First-principles data

When the etch step *RuF2 + *F → RuF3(g) (the Ru is an adatom, and takes F from the terrace) on RuAl(110) bearing 4.0 F per nm² on the terrace (A = 1.00 nm² per surface cell) is calculated with transition-state theory on rev-vdW-DF2//r²SCAN+rVV10 (remark: not checked against measurements; a higher saddle may lie on the way; its electronic state is in doubt; r2SCAN+rVV10's magnetism here may be an artefact; the products lie above the transition state), the base-10 logarithm of the rate constant over the barrier, in s⁻¹, at 25 °C is -4.2, the base-10 logarithm of the rate constant over the barrier, in s⁻¹, at 250 °C is 3.1 and the base-10 logarithm of the rate constant over the barrier, in s⁻¹, at 600 °C is 7.1. We ran transition-state theory on RPBE//r²SCAN+rVV10 on the etch step (*O)3Si(OH) + HF(g) + HF(g) → (*O)3SiF + HF(g) + H2O(g) (HF replacing OH, with a second HF as the proton's relay) on a-SiO₂ with a free-OH surface coverage of 1.4 groups/nm² (Si site with initial Si-O bond lengths of 1.62, 1.64, 1.64 and 1.66 Å, cleavage of the 1.62 Å bond, 1.45 nm² surface cell) (remark: r2SCAN+rVV10 missed its lab check on barriers; one patch of a glass that a learned potential made; one site of one small amorphous model; other bonds change too; the surface is metastable, as it has a lower form) and found that its log10 k (k in s⁻¹, reaction from the adsorbed state, 25 °C) is -2.9, its log10 k (k in s⁻¹, reaction from the adsorbed state, 250 °C) is 3.3 and its log10 k (k in s⁻¹, reaction from the adsorbed state, 600 °C) is 6.5. We ran transition-state theory on rev-vdW-DF2//r²SCAN+rVV10 on the reaction O-Ta(NMe2)4* + H2O → O-Ta(NMe2)3(OH)* + HNMe2 (co-reactant's ligand exchange; following O-H* + Ta(NMe2)5 → O-Ta(NMe2)4* + HNMe2; the grafted Ta is bonded to one O of the surface) on hydroxylated hexagonal La2O3(0001), with 10.0 OH per nm² (1.20 nm² cell) (remark: r2SCAN+rVV10 missed its lab check on barriers; a higher saddle may lie on the way; the barrier may be largely the molecule's release from another site) and found that its log10 of the surface reaction rate constant in s⁻¹, starting from the adsorbed state, at 300 °C is 5.8 and its log10 of the surface reaction rate constant in s⁻¹, starting from the adsorbed state, at 400 °C is 6.9. When the etch step (*N)2(*NH)SiH + HF(g) + HF(g) → (*N)2SiHF···*NH2 + HF(g) (HF adding across the Si-N back bond (to *NH), with a second HF as the proton's relay) on β-phase Si₃N₄(0001) with 6.0 Si-H and 6.0 NH per square nanometre (1.50 nm² slab model) is calculated with transition-state theory on HSE06-D3(BJ)//r²SCAN+rVV10 with a ωB97M-V cluster correction (remark: r2SCAN+rVV10 missed its lab check on barriers; the products lie above the transition state), the log10 k (k in s⁻¹, reaction from the adsorbed state, 25 °C) is 1.6, the log10 k (k in s⁻¹, reaction from the adsorbed state, 250 °C) is 6.0 and the log10 k (k in s⁻¹, reaction from the adsorbed state, 600 °C) is 8.2. When the reaction GeH3SiH3(g) → GeH2SiH3* + H* (dissociative adsorption) at neighbouring atoms of two dimers in one row (bare Si and bare Si) on Si(001)-(2×1) with all other surface sites capped by H (lateral cell area of 2.36 nm²) is calculated with transition-state theory on rev-vdW-DF2//r²SCAN+rVV10 (remark: r2SCAN+rVV10 missed its lab check on barriers), the log10 of the surface reaction rate constant in s⁻¹, starting from the adsorbed state, at 1000 °C is 12.2. When the reaction F* + H* → HF(g) (recombinative desorption) at two top atoms that face each other across a trough (Ge-F and Ge-H) on otherwise hydrogen-terminated Si(110) surface (lateral cell area of 1.25 nm²) is calculated with transition-state theory on HSE06-D3(BJ)//r²SCAN+rVV10 (remark: r2SCAN+rVV10 missed its lab check on barriers; the products lie above the transition state), the log k (base 10, s⁻¹), 400 °C is 0.0, the log k (base 10, s⁻¹), 600 °C is 3.3, the log k (base 10, s⁻¹), 800 °C is 5.3 and the log k (base 10, s⁻¹), 1000 °C is 6.7. When the reaction Ge-H* + WF6 → Ge-F* + WHF5 (ligand's swap with surface hydrogen) on Ge(100)-(2×1), with one H on each dimer atom (1.28 nm² cell) is calculated with transition-state theory on HSE06-D3(BJ)//r²SCAN+rVV10 (remark: not checked against measurements; a higher saddle may lie on the way; the products lie above the transition state), the log10 of the surface reaction rate constant in s⁻¹, starting from the adsorbed state, at 300 °C is 2.7 and the log10 of the surface reaction rate constant in s⁻¹, starting from the adsorbed state, at 400 °C is 4.0. We ran transition-state theory on RPBE//r²SCAN+rVV10 on the reaction ZnEt* → Zn* + Et* (further dissociation; following ZnEt2 → ZnEt* + Et*; the grafted Zn is bonded to one O of the surface) on unpassivated monoclinic ZrO₂(1̄11) surface (lateral cell area of 1.33 nm²) (remark: not checked against measurements; the saddle may be that of another motion) and found that its log k (base 10, s⁻¹), 100 °C is -21.5, its log k (base 10, s⁻¹), 200 °C is -14.4, its log k (base 10, s⁻¹), 300 °C is -9.8 and its log k (base 10, s⁻¹), 400 °C is -6.6.